Simulation summary

At the HSE06 ΔSCF on r2SCAN geometries level, a Zn atom (neighbours O at 1.84, 1.90 and 1.92 Å; nearest metal Zn at 2.97 Å) in amorphous oxide of Ga and Zn in the atomic ratio 1:5 (defect-free quenched configuration #2) (remark: not checked against measurements; a learned potential made the glass) shows a core-level Zn 2p binding-energy shift (relative to its element's mean in the defect-free film) of 0.48 eV.
At the HSE06 ΔSCF on r2SCAN geometries level, a Zn atom (neighbours O at 1.88, 1.95, 2.02 and 2.17 Å; nearest metal Ga at 2.83 Å) in amorphous InGaZnO4 cooled from the melt at 270 K/ps (defect-free quenched configuration #1) (remark: not checked against measurements; a learned potential made the glass) shows a core-level Zn 2p binding-energy shift (relative to its element's mean in the defect-free film) of 0.15 eV.